Calculated properties

1. Ga1 Mg2 [P31c, No. 159], cadmium-for-gallium substitution (Cd_Ga) (site 1 of 2), 1 in 18: AM05 (remark: doubtful: it includes the strain energy of another functional's geometry) energy of substitution 0.20 eV
2. Ag1 Zr2 [I4/mmm, No. 139], lead-for-silver substitution (Pb_Ag), 1 in 9: MACE-MPA-0 (machine-learned potential) (remark: doubtful: it relaxed to a cell whose proportions differ from the given one's by over 8%) energy of substitution -0.06 eV
3. Al3 As1 P2 [P2_1, No. 4], carbon-for-phosphorus substitution (C_P) (site 2 of 2), 1 in 16: PBEsol (remark: doubtful) energy of substitution 2.37 eV
4. Cs1 I4 Rb1 Tl2 [P2/m, No. 10], indium-for-thallium substitution (In_Tl) (site 1 of 2), 1 in 8: r²SCAN energy of substitution 0.53 eV
5. Ba1 In4 Ir1 [Pmma, No. 51], mercury-for-indium substitution (Hg_In) (next to 2 Ir), 1 in 16: HSE06 energy of substitution 0.63 eV
6. CdZn3S3Te [P3m1], In substituting for Cd (next to 1 S and 3 Te), 1 in 6: PBEsol energy of substitution 0.85 eV
7. hexagonal tungsten disilicide, arsenic-for-silicon substitution (As_Si), 1 in 18: HSE06 energy of substitution 2.07 eV
8. C1 Ca2 Co1 [I-42d, No. 122], titanium-for-calcium substitution (Ti_Ca), 1 in 12: r2SCAN+SOC (remark: doubtful: it includes the strain energy of another functional's geometry) energy of substitution 0.51 eV
9. C1 Ge4 [P-1, No. 2], indium-for-germanium substitution (In_Ge) (site 4 of 4), 1 in 24: r2SCAN+D3(BJ) energy of substitution 1.05 eV
10. delafossite LaCuO2 [R-3m, No. 166], lutetium-for-lanthanum substitution (Lu_La), 1 in 8: PBEsol energy of substitution 0.15 eV
11. Cd2 Ge2 Sr1 [I4/mmm, No. 139], aluminum-for-germanium substitution (Al_Ge), 1 in 10: HSE06 energy of substitution -0.10 eV
12. YSc4GaN6 [P2/m], O substituting for N (site 4 of 4), 1 in 12: PBEsol energy of substitution -2.88 eV
13. C2 N3 Ti2 W3 [P3m1, No. 156], fluorine-for-carbon substitution (F_C) (next to 6 W), 1 in 8: PBEsol energy of substitution 2.81 eV
14. Ir3 Pt1 Si4 Y2 [C222, No. 21], tin-for-silicon substitution (Sn_Si) (site 3 of 3), 1 in 12: r2SCAN+SOC (remark: doubtful: it includes the strain energy of another functional's geometry) energy of substitution 1.56 eV
15. In1 Ni4 U1 [F-43m, No. 216], cadmium-for-indium substitution (Cd_In), 1 in 4: PET-OMat-S (machine-learned potential) energy of substitution 0.14 eV
16. Fe1 Ru1 Te4 [P2/m, No. 10], sulfur-for-tellurium substitution (S_Te) (3-fold site), 1 in 16: vdW-DF2 energy of substitution -0.11 eV
17. Al3 As8 Ga5 [P-4m2, No. 115], bismuth-for-arsenic substitution (Bi_As) (next to 1 Al and 3 Ga), 1 in 32: r²SCAN energy of substitution 1.42 eV
18. wurtzite indium(III) nitride [P6_3mc, No. 186], antimony-for-nitrogen substitution (Sb_N), 1 in 18: r²SCAN energy of substitution 2.75 eV
19. Ca2Rh3Pt [R-3m], Ba substituting for Ca, 1 in 8: optB88-vdW (remark: doubtful: it includes the strain energy of another functional's geometry) energy of substitution 1.18 eV
20. Al2 As3 Ga3 P2 [C2, No. 5], cadmium-for-gallium substitution (Cd_Ga) (next to 3 As and 1 P), 1 in 9: HSE06 energy of substitution 1.79 eV
21. In2Ga4As5Sb [Pm], Fe substituting for Ga (site 1 of 4), 1 in 8: PBEsol energy of substitution 1.71 eV
22. enargite-type Cu3SbS4, germanium-for-antimony substitution (Ge_Sb), 1 in 4: r²SCAN energy of substitution -1.03 eV
23. Mo3 Se3 Te5 W1 [P1, No. 1], bromine-for-tellurium substitution (Br_Te) (site 2 of 5), 1 in 10: rVV10 (remark: doubtful: the cell isn't fully relaxed) energy of substitution 0.22 eV
24. B1 Cl1 H4 Na2 O4 [P4/nmm, No. 129], fluorine-for-chlorine substitution (F_Cl), 1 in 4: SevenNet-l3i5 (machine-learned potential) energy of substitution -1.51 eV